First-principles data

HISS gives the point defect Se$_{\mathrm{N}}$ in β-Si$_3$N$_4$ (on N bonded to 3 Si at 1.74 Å on average, magnetization 0 μB per cell at charge -1 and 1 μB per cell at charge -2, not the lowest-energy form at charge -1) (remark: it has rearranged away from the named sites; one charge is never the lowest (negative U); such values missed their lab check) an E(q = -1, R$_{eq}$ of q = -2) − E(q = -1, R$_{eq}$ of q = -1) of 1.17 eV, a Huang-Rhys parameter for charge state -1, from the relaxed geometry of charge state -2 of 45, an effective phonon frequency ħΩ for charge state -1 in the -1/-2 configuration coordinate diagram of 22 meV, an E(q = -2, R$_{eq}$ of q = -1) − E(q = -2, R$_{eq}$ of q = -2) of 1.28 eV, a Huang-Rhys parameter for charge state -2, from the relaxed geometry of charge state -1 of 46 and an effective phonon frequency ħΩ for charge state -2 in the -1/-2 configuration coordinate diagram of 24 meV.
r²SCAN predicts that the point defect Mo$_{\mathrm{C}}$ in cubic diamond (C) (total magnetic moment 1 μB for q = +1 and 2 μB for q = 0) (remark: such values missed their lab check) has an E(q = +1, R$_{eq}$ of q = 0) − E(q = +1, R$_{eq}$ of q = +1) of 0.08 eV, a Huang-Rhys parameter for charge state +1, from the relaxed geometry of charge state 0 of 1.3, an effective phonon frequency ħΩ for charge state +1 in the +1/0 configuration coordinate diagram of 60 meV, an E(q = 0, R$_{eq}$ of q = +1) − E(q = 0, R$_{eq}$ of q = 0) of 0.13 eV, a Huang-Rhys parameter for charge state 0, from the relaxed geometry of charge state +1 of 1.7 and an effective phonon frequency ħΩ for charge state 0 in the +1/0 configuration coordinate diagram of 76 meV.
DD-r²SCAN predicts that V$_{\mathrm{C}}$-Ti$_{\mathrm{Si}}$ in 4H-SiC (C_h–Si_k site pair, total magnetization 1 μ_B (q = -1) and 0 μ_B (q = -2)) (remark: such values missed their lab check) has an E(q = -1, R$_{eq}$ of q = -2) − E(q = -1, R$_{eq}$ of q = -1) of 0.44 eV, a Huang-Rhys parameter for charge state -1, from the relaxed geometry of charge state -2 of 7.9, an effective phonon frequency ħΩ for charge state -1 in the -1/-2 configuration coordinate diagram of 49 meV, an E(q = -2, R$_{eq}$ of q = -1) − E(q = -2, R$_{eq}$ of q = -2) of 0.44 eV, a Huang-Rhys parameter for charge state -2, from the relaxed geometry of charge state -1 of 7.7 and an effective phonon frequency ħΩ for charge state -2 in the -1/-2 configuration coordinate diagram of 50 meV.
DD-r²SCAN gives C on O's site in monoclinic HfO2 (P21/c) (on the O site with 3 Hf neighbours at a mean 2.08 Å, net spin 0 μB at charge +4 and 1 μB at charge +3, in a metastable form at charge +3) (remark: it has rearranged away from the named sites; such values missed their lab check) an E(q = +4, R$_{eq}$ of q = +3) − E(q = +4, R$_{eq}$ of q = +4) of 1.56 eV, a Huang-Rhys parameter for charge state +4, from the relaxed geometry of charge state +3 of 36, an effective phonon frequency ħΩ for charge state +4 in the +4/+3 configuration coordinate diagram of 39 meV, an E(q = +3, R$_{eq}$ of q = +4) − E(q = +3, R$_{eq}$ of q = +3) of 1.27 eV, a Huang-Rhys parameter for charge state +3, from the relaxed geometry of charge state +4 of 30 and an effective phonon frequency ħΩ for charge state +3 in the +4/+3 configuration coordinate diagram of 38 meV.